Simulation summary

Compound & Space group & System & Theory & Result \\
\hline
hexagonal Sc5NiPb3 intermetallic & P6_3/mcm & - & r²SCAN & volume 22 Å³ per atom \\
LaTaO4 & Cmc21 & - & G₀W₀@r2SCAN & electron complexity factor (G0W0) 4.1; me* (G0W0, lightest direction) 0.78 mₑ; maximum eigenvalue of the G0W0 electron effective mass tensor 5.99 mₑ; assured n-type complexity factor calculated with G0W0 1.3; assured electron DOS mass mde from one-shot GW 2.48 mₑ \\
SrGa4O7 & C2/c & temperature: 300 & HSE & maximum directional lattice thermal conductivity κ_lat at T = 300 K (BTE with HSE06 force constants) 6.97 W m-1 K-1; Tr(κL)/3 of the isotope-pure crystal at 300 K from the phonon Boltzmann equation with HSE06 5.41 W m-1 K-1; 4ph share of the total scattering rate of heat-carrying phonons at 300 K (HSE06 phonon BTE) 12.2 %; Λ50 at 300 K (phonon BTE, HSE06) 38.2 nm; HSE06 lattice thermal conductivity in the a direction at 300 K from the phonon BTE 4.85 W m-1 K-1; lattice thermal conductivity along the b axis at 300 K from the Boltzmann transport equation with HSE06 4.38 W m-1 K-1 \\
Mg5Se4S & Immm & - & r²SCAN & modulus of rigidity (G) 48 GPa; modulus of elasticity in tension 117 GPa \\
delafossite-type NdCuO2 & - & temperature: 300 & HSE & lattice thermal conductivity along the c axis at 300 K (BTE, HSE06) 21.28 W m-1 K-1 \\
rhombohedral In4C3 (indium carbide) & R-3m & - & Meep, on r2SCAN & wire-grid polarizer extinction ratio at 365 nm 39.2 dB; 365 nm transmittance as a wire-grid polarizer 63 % \\
tetragonal BiZr2O2 (bismuth zirconium oxide) & I4/mmm & (103) facet & r²SCAN & surface formation energy 0.9 J m⁻² \\
monoclinic LiSc2Mg8 intermetallic & C2/m & - & r²SCAN & volume 22 Å³ per atom \\
La2GaN3 & C2/c & - & r2SCAN, without spin-orbit coupling, averaged at 300 K, over all directions & average hole effective mass 1.16 mₑ \\
HgGaAlSe4 & I-4 & - & HSE06+D3 & theoretical bandgap energy 2.1 eV \\
tetragonal Zr3GeO8 & I-42m & - & r²SCAN & BTE-calculated LTC along the a axis at 300 K using r2SCAN 4.92 W m-1 K-1; component of the lattice thermal conductivity tensor along b at 300 K (DFT-r2SCAN, BTE) 4.92 W m-1 K-1; c-axis lattice thermal conductivity at 300 K from the Boltzmann transport equation with r2SCAN 3.88 W m-1 K-1; phonon MFP at 50% of cumulative κL at 300 K from the Boltzmann transport equation with r2SCAN 10.0 nm; average lattice thermal conductivity κL at 300 K without isotope scattering (Boltzmann transport equation, r2SCAN) 4.60 W m-1 K-1; four-phonon scattering fraction for heat-carrying modes at 300 K from the Boltzmann transport equation with r2SCAN 8.0 % \\
tetragonal Ti2NbO6 (titanium niobium oxide) & P4_2/mnm & (110) facet & r²SCAN & workfunction 4.7 eV \\